First-principles data

compound  symmetry  case  method  T_ord^MFA (HSE06 total-energy mapping) [K]  Curie–Weiss temperature Θ_CW from a spin-model fit to HSE06 energies of magnetic orders [K]  spin-wave bandwidth (HSE06, total-energy mapping) [meV]
KCrV2O7  P2/c  transition: either  HSE06 fit to orders  15  15  5